PdTe₂, film with its surfaces parallel to the (101̄0) planes, with a thickness of about 10 Å by vdW-DF-cx (remark: doubtful) => density of states within about 0.2 eV of the Fermi level 0.289 states/eV per atom
delafossite CuRhO₂ [R3̄m, no. 166], neutral rhodium self-interstitial, 28-atom supercell, elemental reference states by SevenNet-0+D3(BJ) (machine-learned potential) => formation energy 2.2 eV
rhombohedral In₂O₃, neutral indium vacancy, supercell of 30 atoms by PBE => calculated widest gap near the Fermi level 0.809 eV, calculated gap between filled and empty levels 0.000 eV; vs expt.: undoped In2O3 (corundum (α), R-3c): optical gap = 3.7 eV
MoSeTe [P6₃mc, no. 186], nanosheet, 1 monolayer by LDA => calculated band gap 1.4 eV
Li₂MnO₂ [P3̄m1, no. 164], (0001) face, 10.5 Å thick by PBEsol => magnetic moment 1.0 μB per atom
ZrWC₂, film with its surfaces parallel to the (112̄0) planes, thickness t ≈ 9 Å (ordered-cell indices), Nb substitution at the outermost W sites by r²SCAN => work function 3.5 eV
B1 HfN, neutral oxygen interstitial, supercell of 32 atoms by PBE => density of states within about 0.4 eV of the Fermi level 0.301 states/eV per atom
Mn4Co3IrSi4 [Pm] by PET-OMat-S (machine-learned potential) => volume 12 Å³ per atom
Ba₂N [R3̄m, no. 166], (112̄0) face, 9.9 Å thick by rev-vdW-DF2 => density of states within about 0.2 eV of the Fermi level 0.453 states/eV per atom
SrCaF₄ [P4/mmm, no. 123], (101) face, 6.5 Å thick by PET-MAD-S 1.6+D3(BJ) (machine-learned potential) => surface energy 0.6 J/m²
Cd₂SeTe [Pmn2₁, no. 31], (100) face, 4.4 Å thick by PBE0@PBE => calculated smallest direct gap 3.646 eV
BaPbTi₂O₆ [Pmm2, no. 25] by MACE-MPA-0 (machine-learned potential) => formation energy -2.9 eV per atom